Calculated properties

r2SCAN+rVV10 predicts that Cr on As's site in monoclinic As2Se3 (P21/c) (on the 4e site with 3 Se neighbours at a mean 2.42 Å) has a shortest Cr–Se bond length, q = 0 of 2.41 angstrom, a Cr off-site displacement, q = 0 of 0.42 angstrom, a shortest Cr–Se bond length, q = -1 of 2.54 angstrom and a Cr off-site displacement, q = -1 of 0.40 angstrom.